DFT results

LAK on r²SCAN geometries run on amorphous oxide of In and Zn in the atomic ratio 2:1, O atom (bonded to 2 In and 2 Zn; 3.36 Å from the defect) at an O vacancy holding one H (charge +1; as H on metal; the missing O was bonded to 3 In and 1 Zn; nearest metals Zn at 1.8 Å, In at 2.1 Å, In at 2.3 Å, In at 2.6 Å and In at 3.4 Å) (remark: such values missed their lab check; a learned potential made the glass) finished: ¹⁷O quadrupolar coupling constant C_Q = 2.11 MHz
DFT (PBEsol) run on La,Ce-codoped polar orthorhombic (Pca2_1) HfO2 with La on 6.25% and Ce on 3.12% of the cation sites and compensating vacancies on 1.56% of the O sites, fully relaxed (zero stress), one Hf29La2CeO63 SQS realization, single ferroelectric domain, Voigt axes 1 ∥ long lattice vector and 3 ∥ P counted from fluorite (remark: not checked against measurements) finished: C44 = 83 GPa, C55 = 75 GPa, C66 = 110 GPa
ωB97M-V//ωB97X-D3(BJ) run on gaseous GaMe2(dmae), name: (2-dimethylaminoethoxo)dimethylgallium (remark: not checked against measurements) finished: IE_v = 8.39 eV, adiabatic ionisation potential (AIP) = 7.98 eV
HSE06 hybrid DFT run on Gd- and Ta-codoped o-Hf0.5Zr0.5O2 (Pca2₁), Gd at 6.25% and Ta at 6.25% of the cation sublattice, stress-free, Hf14Zr14Gd2Ta2O64 SQS supercell, one configuration (remark: not checked against measurements) finished: mean optical dielectric constant = 4.57
RPBE run on interstitial boron at the coincidence boundary between the (110) face of tetragonal MoSi2 and the Ti-terminated TiN(111) surface, area per solute 0.71 nm², supercell with 4:9 surface cells, rotation angle 0.1°, in-plane strains in TiN of 0.9% and 0.6% (remark: not checked against measurements; an idealized interface, with no sites tried inside the TiN) finished: E_seg at the most stable site, relative to a bulk MoSi2 interstitial site (negative = bound) = -1.79 eV
r2SCAN meta-GGA run on rocksalt YS (Fm-3m), geometry optimized at the r²SCAN level finished: product of bulk resistivity and electron mean free path, ρ₀λ, for constant mean free path = 10.0 ×10⁻¹⁶ Ω m²
rev-vdW-DF2 run on elementary step CH3O* + * → HCHO* + H* on Co(0001) finished: r(C···H) of the scissile bond in the transition structure = 1.54 Å, absolute value of the transition-state imaginary frequency, frozen slab = 927 1/cm, net adsorbate charge at the transition state from Bader analysis = -0.59 e, change in forward activation energy on including zero-point energy = -0.17 eV
LAK on r²SCAN geometries run on amorphous In-Ga oxide (In:Ga = 1:5), Ga atom (bonded to 4 O; 3.36 Å from the defect) at an O vacancy holding one H (charge +1; as H on metal; the missing O was bonded to 3 Ga; nearest metals Ga at 1.9 Å, Ga at 2.1 Å, Ga at 2.3 Å, In at 3.0 Å and Ga at 3.4 Å) (remark: such values missed their lab check; a learned potential made the glass) finished: C_Q (e²qQ/h) of ⁷¹Ga = 19.9 MHz
r2SCAN meta-GGA run on amorphous In-Ga-Zn oxide (In:Ga:Zn = 1:1:2), O atom (bonded to 1 In, 1 Ga and 1 Zn; 2.94 Å from the defect) at interstitial H (charge -1; as H on metal; nearest metals Zn at 1.7 Å, In at 1.9 Å, Ga at 2.9 Å, Zn at 3.4 Å and Zn at 3.5 Å) (remark: not checked against measurements; a learned potential made the glass; usually not the lowest form at this charge; without the cell's charged background, about 0.2 eV higher per unit of positive charge; with the core hole its sign may differ) finished: initial-state oxygen 1s core-electron binding energy minus its mean value in the film without defects = -0.13 eV, initial-state ΔBE(O 1s) vs. the same atom without the defect = 0.24 eV
CCSD(T)//ωB97X-D3(BJ) run on gas-phase dissociative electron attachment e⁻ + InMeBr → InMe⁻ + Br (remark: not checked against measurements) finished: minimum energy thermochemically required for the reaction at 0 K = 2.02 eV
HSE06 on r²SCAN geometries run on amorphous phase of In-Ga-Zn-O with 2:1:3 cation stoichiometry, 90 O atoms, quenched, defect-free, sample ID 1 (remark: such values missed their lab check; a learned potential made the glass) finished: ¹⁷O C_Q magnitude averaged over all sites = 3.01 MHz, site-averaged magnitude of the ¹⁷O NMR quadrupolar coupling C_Q (21 sites with 3 metal atoms in the first coordination shell) = 4.46 MHz, site-averaged magnitude of the ¹⁷O NMR quadrupolar coupling C_Q (68 sites with 4 metal atoms in the first coordination shell) = 2.60 MHz
PW6B95-D3(BJ)//ωB97X-D3(BJ) run on gas-phase ligand exchange between MoOCl3 and AlH3 to form MoH(O)Cl2 and AlH2Cl (remark: not checked against measurements) finished: enthalpy change from reactants to products at 298 K = -72.2 kJ mol⁻¹
r²SCAN+rVV10 run on a free-standing (001) film of 6 cation layers cut from polar orthorhombic (Pca21) HfO2, polar axis c, with 1 × (Cl⁻ added on the positive face and H⁺ added on the negative face) per 26 Å² cell (remark: the same calculation in HSE06 missed its lab check; sensitive to the arrangement of H; the k-mesh can miss a band edge) finished: bulk-referenced ionization potential of the positively polarized surface = 7.28 eV, ionization energy (IE) from the bulk VBM at the face with negative polarization charge = 6.88 eV
r²SCAN+rVV10//rev-vdW-DF2 run on the reaction HCl* + O* → OH* + Cl* on Ni-terminated δ-Ni2Si(100) (axes b < a < c) (remark: the same calculation in rev-vdW-DF2 missed its lab check) finished: E_TS − E_IS, with the reactants adsorbed separately as the initial state = 0.28 eV
B3LYP-D4/C-PCM run on the fourth transition state in the aqueous cleavage of the Si-N bond of Si(NH2)2-NH in the ring Si(NH2)2NH(SiH2NH)3 (a cluster model of silicon nitride) by HF, 3 further explicit waters, etchant at 1 mol/L, associative path; at this point: Si-N breaks finished: silicon–nitrogen separation along the bond to the leaving group = 2.499 Å, imaginary frequency magnitude = 127 1/cm
r²SCAN+rVV10 run on OSG network (SiCOH) of composition Si30C10O55H30 with a third as many CH3 groups as silicon atoms, reaction Si-O + NH3 → Si-NH2 + H-O of one molecule with one Si-O bond, TS structure for a 1.62 Å scissile bond chosen as representative, where the attacked silicon has 4 O ligands and the leaving oxygen binds 2 Si at 137° to the bond (remark: the glass is a bond-switching model) finished: imaginary vibrational frequency with the remaining glass atoms frozen = 337 1/cm, separation between the Si under attack and the departing O = 2.06 Å, separation between the Si under attack and the incoming molecule's N = 1.84 Å, r(N_mol···H_transferred) = 1.42 Å, O···H distance (leaving atom to transferred atom) = 1.09 Å
rev-vdW-DF2 with HSE06 band edges run on cubic Y2O3 (Ia-3), interstitial Cu, with the pure elements as reservoirs (remark: a lower state may be missing; not checked against measurements) finished: ΔH_f (E_F = E_VBM + E_g/2) = 2.27 eV, preferred defect charge q with the electron chemical potential at mid-gap = 1 e
ωB97X-D3(BJ) run on gaseous As(OMe)3⁻, doublet, anion of: trimethoxyarsine (remark: the ion is at best metastable) finished: ZPVE = 3.346 eV
PBEsol on r²SCAN geometries run on TiB2 (P6/mmm), 1/3[11-2-3](01-11) slip, glide plane in the 1.35 Å interlayer gap (remark: not checked against measurements) finished: γ_usf with in-plane atomic positions held fixed and relaxation along the plane normal = 4441 mJ/m²
ωB97M-V//ωB97X-D3(BJ) run on gas-phase fragmentation of the InOBr⁻ anion to InO⁻ and atomic bromine (remark: not checked against measurements) finished: energy of dissociation at 0 K = 2.58 eV
optB88-vdW//rev-vdW-DF2 run on surface-bound Si2Cl6 on silicon-terminated NiSi2(111) (remark: the same calculation in rev-vdW-DF2 missed its lab check) finished: adsorption energy E_ads (negative = bound) = -0.65 eV, formation energy taking HCl(g), SiH4(g) and H2(g) as reference states = -5.57 eV
r²SCAN on r²SCAN+rVV10 geometries run on pristine (010) facet of Pnma NiSi (smallest lattice constant b), C atom (bonded to 3 H and C; one of 2 alike) of intact adsorbed iPrOH, adsorbed at an areal density of 0.89/nm² (remark: the thin slab distorts; the surface is metastable, as it has a lower form; the hole is probably overscreened in this small cell) finished: final-state partial charge on C from Bader analysis, including the charge of the core hole = -1.10 e, adsorbate Bader electron gain in the core-hole state (overstates charge transfer) = 0.31
HSE06 on r²SCAN+rVV10 geometries run on 180° domain wall on the (11-20) plane in wurtzite GaP, armchair inversion domain boundary, -3% biaxial strain perpendicular to the c axis (remark: not checked against measurements) finished: domain wall formation energy (DWE) = 339.1 mJ/m², domain-wall motion barrier per unit wall area = 344.7 mJ/m²
HSE06 hybrid DFT run on rutile TiO2, O vacancy neighboring an Al-on-Ti substitution, charge 0, spin 1/2, about C1 symmetry, nucleus: O with 3 Ti at 1.87 to 2.01 Å, 2.01 Å from the atom with the most spin finished: l = 1 component of the spin population in the atom's PAW sphere = -0.011 electrons